{"formula": "MnO6TeZn2", "sg": "C2/c, No. 15", "xc": "r2SCAN+U", "remark": "without LO-TO splitting", "top optical phonon [cm⁻¹]": 723}
{"formula": "Zr-Rh compound ZrRh", "sg": "Pnma, No. 62", "xc": "r²SCAN", "superconducting temperature at other mu star (0.10) [K]": 0.00, "superconducting temperature at other mu star (0.16) [K]": 0.00}
{"formula": "O3SiSn", "sg": "R-3, No. 148", "case": "temperature: 600 K", "xc": "r2SCAN+rVV10", "lattice thermal conductivity [W/(m K)]": 12, "isotopically pure lattice thermal conductivity [W/(m K)]": 13, "lattice thermal conductivity in 100 nm grains [W/(m K)]": 6.1, "lattice thermal diffusivity [mm²/s]": 4.5, "isochoric heat capacity [MJ/(m³ K)]": 2.76, "heat capacity weighted anharmonic linewidth percent of frequency": 2.3}
{"formula": "NiAs-type baria", "measured": "BaO (6-coordinated, Fm-3m): bulk modulus = 66.2 GPa", "xc": "r²SCAN", "highest mode slope [cm-1/GPa]": 6.4, "highest mode Gruneisen parameter": 1.10, "least Gruneisen parameter of modes from 50 cm-1": 0.99, "bulk modulus [GPa]": 74}